{"formula": "InGaZnO4 in a low-density amorphous state at 4.75 g/cm³", "case": "O atom (bonded to 1 In, 1 Ga and 2 Zn; 3.30 Å from the defect) at an O vacancy (charge +2; the missing O was bonded to 1 In and 2 Ga; nearest metals In at 2.5 Å, Ga at 2.6 Å, Ga at 2.8 Å, Zn at 3.3 Å and Zn at 3.3 Å)", "xc": "r2SCAN meta-GGA", "remark": "not checked against measurements; a learned potential made the glass; without the cell's charged background, about 0.2 eV higher per unit of positive charge; with the core hole its sign may differ", "initial-state O 1s binding-energy shift (relative to its element's mean in the defect-free film) [eV]": 0.73, "initial-state O 1s binding-energy shift (relative to the same atom without the defect) [eV]": 0.14}